{"compound": "hexagonal Ba3Ga2Al3", "space_group": "P63/mmc", "system": "point defect In(Ga), 1-in-8 replacement", "method": "r²SCAN+SOC", "energy of substitution [eV]": 0.03}
{"compound": "Mg5La2Y", "space_group": "C2/m", "system": "Zr substituting for Y, 1 in 4", "method": "WC", "remark": "doubtful: it includes the strain energy of another functional's geometry", "energy of substitution [eV]": 0.67}